First-principles data

compound  symmetry  method  remark  result
Ag-Zn-In compound Ag$_{4}$ZnIn$_{2}$  C2/m, #12  DFT (r2SCAN)  -  d$_{NN}$(Ag–Zn) 2.65 angstrom; minimum Ag–Ag interatomic distance 2.80 angstrom; d$_{NN}$(Ag–In) 2.92 angstrom
Ca$_{2}$HfPt$_{4}$Si$_{3}$ (calcium hafnium platinum silicide)  P-4m2, #115  DFT (r2SCAN)  -  electron occupation of the 5d subshell per hafnium atom 3.1; mean energy of the filled hafnium 5d states measured from the Fermi level -3.21 eV; electron occupation of the 5d subshell per platinum atom 9.0; mean energy of the filled platinum 5d states measured from the Fermi level -4.31 eV; electron occupation of the 3p subshell per silicon atom 3.1; mean energy of the filled silicon 3p states measured from the Fermi level -3.95 eV
YRh$_{6}$Sb$_{4}$ (yttrium rhodium antimonide)  P-6m2, #187  DFT (r2SCAN)  -  heat of formation -0.64 eV/atom
Mg-Rh-Cu compound Mg$_{5}$Rh$_{4}$Cu  P4/mmm, #123  DFT (r2SCAN)  -  CIELAB lightness 82; CIELAB a* -1; b* 3; CIELAB chroma C* 3
NaLiMn$_{2}$Br$_{6}$ (sodium lithium manganese bromide)  R3, #146  r2SCAN+U+rVV10  -  ab-plane effective electron mass 1.8 mₑ; effective mass of electrons along the crystallographic c axis 1.7 mₑ
RaOsF6  R-3m  DFT (r2SCAN)  -  fully spin-polarised energy range at the top of the valence band 0.66 eV; CBM offset between the two spin channels 2.29 eV
Tb-Ga compound TbGa$_{3}$  P6$_{3}$/mmc, #194  DFT (r2SCAN)  -  interband contribution to ε$_{2}$ at 3 eV 19; interband contribution to ε$_{2}$ at 5 eV 8.8
K$_{3}$Ca$_{2}$BiO$_{6}$ (potassium calcium bismuth oxide)  C2/m, #12  DFT (r2SCAN)  -  effective mass of electrons at an angle of 7° to the crystallographic a axis 0.57 mₑ; electron effective mass along b 0.62 mₑ; electron effective mass at 7° from c* 0.74 mₑ
Mg$_{2}$AgGe$_{2}$ (magnesium silver germanide)  P4/mbm, #127  DFT (r2SCAN)  -  mean net atomic charge of Mg from Bader analysis 1.59 e; mean net atomic charge of Ag from Bader analysis -0.46 e; mean net atomic charge of Ge from Bader analysis -1.36 e
TiRhPt6  P4/mmm  DFT (r2SCAN)  -  Rh-site μ$_{spin}$ magnitude (incl. SOC) 0.52 Bohr magnetons
Cs$_{6}$CdS$_{4}$ (cesium cadmium sulfide)  P6$_{3}$mc, #186  r2SCAN+rVV10  -  energy separation ΔE to the next valence band 0.00 eV
V-W-Mn compound V$_{5}$WMn$_{6}$  Cmmm, #65  DFT (r2SCAN)  -  electron occupation of the 3d subshell per vanadium atom 3.9; mean energy of the filled vanadium 3d states measured from the Fermi level -1.98 eV; electron occupation of the 5d subshell per tungsten atom 5.1; mean energy of the filled tungsten 5d states measured from the Fermi level -2.97 eV; electron occupation of the 3d subshell per manganese atom 5.8; mean energy of the filled manganese 3d states measured from the Fermi level -2.52 eV
Hf3ZnGa3  C2/m  DFT (r2SCAN)  -  ρ × λ (worst axis) 32.4 ×10⁻¹⁶ Ω m²
Mg-Zn-Ga compound Mg$_{2}$Zn$_{3}$Ga$_{3}$  Pmmm, #47  DFT (r2SCAN)  -  G 23.7 GPa; Young's modulus E 63.5 GPa; transverse contraction ratio 0.34; calculated density 5.68 g/cm3; hydrostatic bulk modulus 65.7 GPa; universal anisotropy factor A$_{U}$ 0.81
NaLiMnO$_{3}$ (sodium lithium manganese oxide)  C2/m, #12  r2SCAN+U  -  electron occupation of the 3d subshell per manganese atom 4.8; normalized first moment of the occupied Mn 3d projected density of states about the VBM -3.56 eV; electron occupation of the 2p subshell per oxygen atom 5.1; normalized first moment of the occupied O 2p projected density of states about the VBM -2.26 eV
K$_{8}$PaO$_{6}$ (potassium protactinium oxide)  R-3, #148  r2SCAN+rVV10  -  reflectivity for light of wavelength 450 nm 13 %; reflectivity for light of wavelength 550 nm 7 %; reflectivity for light of wavelength 633 nm 6 %; reflectivity for light of wavelength 650 nm 6 %
CuSbBO$_{5}$  C2/c, #15  DFT (r2SCAN)  -  density of states effective mass for electrons 9.7 mₑ; effective density of states at the conduction band edge at room temperature 7.6e+20 per cm³; energy offset of the next same-spin conduction band 2.58 eV; effective mass of holes 9.0 mₑ; hole density-of-states effective mass 9.0 mₑ; N$_{v}$ at room temperature 6.8e+20 per cm³
MnPdTeO$_{6}$  P-31c, #163  r2SCAN+U  -  ratio of bulk to shear moduli (K/G) 2.06; longitudinal elastic wave velocity (v$_{l}$) 5.93 km s⁻¹; transverse speed of sound 3.22 km s⁻¹; Debye velocity 3.59 km s⁻¹; T$_{Debye}$ 472 K; minimum lattice thermal conductivity 1.3 W/(m·K)
Sm$_{4}$Mo$_{4}$O$_{11}$ (samarium molybdenum oxide)  Pbam, #55  hybrid DFT (HSE06)  In HSE06's run a moment on Mo fell from 1.31 to 0.00 μB. In many like cases that we examined, a state that kept its moment lay lower in HSE06, so this gap may be a higher state's, and far off; 4f levels left out  calculated minimum direct energy gap 0.71 eV
ZrIr3B2  P6/mmm  DFT (r2SCAN)  -  d$_{NN}$(Ir–B) 2.18 angstrom; minimum Zr–Zr interatomic distance 3.04 angstrom
Ni-Ru-Ir compound Ni$_{2}$Ru$_{2}$Ir$_{5}$  P-1, #2  DFT (r2SCAN)  -  nickel 3d density of states at the Fermi energy per eV per nickel atom 1.07; ruthenium 4d density of states at the Fermi energy per eV per ruthenium atom 1.16; iridium 5d density of states at the Fermi energy per eV per iridium atom 0.91
Ca2MgPd3Ga4  P-4m2  DFT (r2SCAN)  -  electron occupation of the 4d subshell per palladium atom 9.4; mean energy of the filled palladium 4d states measured from the Fermi level -3.43 eV; electron occupation of the 4s subshell per gallium atom 1.4; mean energy of the filled gallium 4s states measured from the Fermi level -6.42 eV; electron occupation of the 4p subshell per gallium atom 2.5; mean energy of the filled gallium 4p states measured from the Fermi level -2.58 eV
Ta6MoMn5  Cmmm  DFT (r2SCAN)  -  d$_{NN}$(Ta–Mn) 2.62 angstrom; d$_{NN}$(Ta–Mo) 2.68 angstrom
LaCuTeS  R-3m, #166  r2SCAN+rVV10  -  heat of formation -1.40 eV/atom
V$_{2}$Ni$_{9}$Si (vanadium nickel silicide)  P4/mmm, #123  DFT (r2SCAN)  -  heat of formation -0.26 eV/atom
TlCuPuBr$_{5}$ (thallium copper plutonium bromide)  C2/c, #15  r2SCAN+U  -  Pu-site μ$_{spin}$ magnitude (incl. SOC) 4.68 Bohr magnetons; net μ$_{spin}$ (SOC) 4.86 μB per formula unit
CsTmSnCl$_{6}$ (cesium thulium tin chloride)  P312, #149  r2SCAN+rVV10  4f levels left out  calculated minimum direct energy gap 4.30 eV; calculated SOC-corrected band gap 4.03 eV; calculated SOC-corrected minimum direct gap 4.03 eV
Ca2YbRuO6  P21/c  hybrid DFT (HSE06)  -  calculated minimum direct energy gap 2.63 eV
W-Ni-Ru compound WNi$_{4}$Ru  Cmmm, #65  DFT (r2SCAN)  -  Drude plasma frequency 4.45 eV; Fermi velocity v$_{F}$ (rms) 3.12 ×10⁵ m/s; bulk resistivity × electron mean free path 8.57 ×10⁻¹⁶ Ω m²; minimum plasma frequency 4.01 eV; largest principal plasma frequency 4.85 eV; best-axis ρλ 7.17 ×10⁻¹⁶ Ω m²
La-Y-Au compound LaY$_{2}$Au$_{6}$  Immm, #71  DFT (r2SCAN)  -  interband contribution to ε$_{2}$ at 0.5 eV 69; interband contribution to ε$_{2}$ at 0.75 eV 43; interband contribution to ε$_{2}$ at 1 eV 31; interband contribution to ε$_{2}$ at 1.25 eV 27; interband contribution to ε$_{2}$ at 1.5 eV 16; interband contribution to ε$_{2}$ at 2 eV 10
TaMo  P4/nmm  DFT (r2SCAN)  -  mean net atomic charge of Ta from Bader analysis 0.44 e; mean net atomic charge of Mo from Bader analysis -0.44 e
Ca-Ru-Al compound CaRu$_{2}$Al$_{9}$  P6/mmm, #191  DFT (r2SCAN)  -  electron occupation of the 4d subshell per ruthenium atom 7.7; mean energy of the filled ruthenium 4d states measured from the Fermi level -3.01 eV; electron occupation of the 3p subshell per aluminum atom 2.2; mean energy of the filled aluminum 3p states measured from the Fermi level -3.78 eV